First-principles data

Crystal, Space group, System, Theory, Electronic density of states near the Fermi level (within about 0.4 eV) [states/eV per atom]
orthorhombic CaYAu2Ga4, "Amm2, orthorhombic", "neutral Au-on-Ca antisite defect (Au_Ca), 32-atom supercell", BEEF-vdW, 0.336
tetragonal Ba2RhPdGa, "P4/nmm, tetragonal", "Rb substituting for Ba (Rb_Ba) (10-fold site), Rb doping level: 25%", HISS, 0.367